compound; symmetry; functional; result
TaCoSi; Cmcm; MACE-MPA-0 (machine-learned potential); "G_Hill 118.2 GPa; E_Hill 301.4 GPa; ν (Hill average) 0.275; polycrystalline longitudinal sound velocity 5.847 km s⁻¹; polycrystalline shear wave velocity 3.256 km s⁻¹; elastic Debye temperature θD 455.5 K"
LiVF₆; C2/m; PBEsol; "average electronic part of the relative permittivity 2.421; isotropically averaged refractive index n(λ → ∞) 1.556"